BaHf4O9 (space group Pmmn)
functional: r²SCAN
theoretical lowest direct band-gap energy E_dir: 5.148 eV

F3 Xe1 (space group P21/c)
functional: vdW-DF-cx
theoretical bandgap energy: 3.12 eV

Zr3O (space group P6322)
functional: TM
average DOS within approximately ±0.2 eV of the Fermi level: 0.688 states/eV per atom

Hf3 In3 Ir1 Pd1 (space group P-6)
functional: MS-B86bl
average DOS within approximately ±0.2 eV of the Fermi level: 0.381 states/eV per atom